Calculated properties

Sc6ZnSe2 [P-62m] was studied in PET-OMat-S (machine-learned potential) (remark: without LO-TO splitting), where its highest Γ-point phonon frequency equals 241 cm^-1.